Computed values

| Compound | Space group | Case | Method | Mean distance from Ir to its 6 nearest neighbours [Å] | Mean distance from Rh to its 6 nearest neighbours [Å] |
|---|---|---|---|---|---|
| RhIrSi<sub>2</sub> | P2<sub>1</sub>/m, #11 | (1,1) superlattice | r2SCAN meta-GGA | 2.468 | 2.457 |